Mg₃Sn₅O₈ [P4mm] | r2SCAN | calculated band-gap energy: 1.33 eV